According to DFT-PBEsol, Ti2PtSi2 in Immm has a longitudinal speed of sound in a polycrystal of 6.274 km/s, a transverse speed of sound in a polycrystal of 3.510 km/s and an elastic Debye temperature of 474.5 K.
At the DFT-PBEsol level, Al2NP in Pmc2_1 shows a longitudinal speed of sound in a polycrystal of 8.737 km/s, a transverse speed of sound in a polycrystal of 4.782 km/s and an elastic Debye temperature of 647.7 K.